Computed values

| compound | space group | system | method | remark | result |
|---|---|---|---|---|---|
| Ta4N3 | I4/mmm, tetragonal | migration of the Al interstitial, chemically ordered alloy | DFT-r2SCAN | - | net atomic charge of Al from Bader analysis, lowest-energy state 0.86 e; μ(Al) in the lowest-energy state 0.0 μB; ground-state relaxation volume 14.3 Å³; shortest Al–Ta interatomic distance in the most stable configuration 2.35 Å |
| clean copper (111) surface | - | reaction IMe → C5H7N2* + H* (by C-H scission; IMe = 1,3-dimethylimidazol-2-ylidene), cell footprint 0.88 nm², gas pressure set to 10 Pa | transition-state theory on optB88-vdW//r2SCAN+rVV10 | r2SCAN+rVV10 missed its lab check on sticking probabilities | Arrhenius activation energy of the reaction from the adsorbed state at 250 °C 1.11 eV; common logarithm of the forward reaction rate coefficient (per second, from the adsorbed state) at 250 °C 1.6; log10 of the backward rate constant (s⁻¹) at 250 °C 5.4; lg of the reactive collision probability at the surface at 250 °C -1.7 |